Computed values

indium(III) telluride (In2Te3) [No. 164] by r2SCAN+rVV10 → reflectance (λ = 450 nm) 46 %, reflectance (λ = 550 nm) 45 %, reflectance (λ = 633 nm) 40 %, reflectance (λ = 650 nm) 39 %
EuC2O2N2 [R3c] by r2SCAN shifted to the HSE06 gap → real part of the refractive index at 589 nm with the electric field perpendicular to c 2.98, n (E ∥ c, λ = 589 nm) 2.34
NpH3CPO5 [No. 2] by r2SCAN+rVV10 shifted to the HSE06 gap → refractive index n for 589 nm light polarised at 12° to the c axis 1.64, refractive index at 589 nm in a direction 14° from the b axis 1.66, refractive index nearly perpendicular to (100) at a wavelength of 589 nm 1.75
Sc3CuAu2In3 [No. 189] by r²SCAN → Sc 3d projected DOS at the Fermi level (states/eV per Sc atom) 0.39, Cu 3d projected DOS at the Fermi level (states/eV per Cu atom) 0.040, Au 5d projected DOS at the Fermi level (states/eV per Au atom) 0.046, In 5s projected DOS at the Fermi level (states/eV per In atom) 0.023, In 5p projected DOS at the Fermi level (states/eV per In atom) 0.13